{"compound": "B2 BeCo", "measured": "a = 2.61 Å (CsCl type, 298 K)", "method": "GGA-PBE", "lattice constant a [Å]": 2.591}
{"compound": "TaC", "system": "(110) film, thickness of about 8 Å, with substitution of the outermost Ta by Zr", "method": "GGA-PBEsol", "work function [eV]": 2.86}
{"compound": "triclinic Mg4Ge2SnSiN8", "space_group": "P1", "method": "MACE-MPA-0 (machine-learned potential)", "formation energy [eV per atom]": -0.72}
{"compound": "hexagonal close-packed Li", "method": "WC", "density of states within about 0.4 eV of the Fermi level [states/eV per atom]": 0.461}